Computed values

stannite-type Cu2ZnSiS4, antisite Cu on the Zn sublattice, in the growth that favours it most | r²SCAN with HSE06 band edges | formation energy (EF = Eg/2): -0.37 eV